r²SCAN run on B2 CuSc finished: near-Fermi-level density of states (DOS, window half-width ≈ 0.2 eV) = 0.634 states/eV per atom, ⟨vF⟩ = 5.409 10⁵ m/s, Hill shear modulus = 42.77 GPa, polycrystalline Young's modulus (Hill) = 111.5 GPa, single-crystal elastic constant C11 = 139.1 GPa, single-crystal elastic constant C12 = 72.61 GPa
PET-OMat-S (machine-learned potential) run on Pt10CoNi in P2/m (remark: not the ground state; without LO-TO splitting) finished: ω_max(Γ) = 197 1/cm
GGA-PBEsol run on CuV in No. 123 finished: single-crystal elastic constant C44 = 116.0 GPa
r²SCAN run on ordered Hg₀.₂₅Cd₀.₇₅S₀.₂₅Te₀.₇₅ in No. 160 finished: volume = 32.7 Å^3/atom
BEEF-vdW run on PdCuBiSeS in Cmc21 finished: volume = 22.1 Å^3/atom
GGA-PBEsol run on SnAg₄Sc₅ in No. 123 (remark: doubtful: the average over energy may be far from the value at the Fermi level itself, and can even change the other way) finished: near-Fermi-level density of states (DOS, window half-width ≈ 0.2 eV) = 0.906 states/eV per atom
r2SCAN+rVV10 run on InB₄N₂As₃ in No. 160 finished: near-Fermi-level density of states (DOS, window half-width ≈ 0.2 eV) = 0.123 states/eV per atom
HSE06 run on ordered Cs₀.₅Rb₀.₅Li₂As in No. 25 finished: theoretical bandgap = 1.36 eV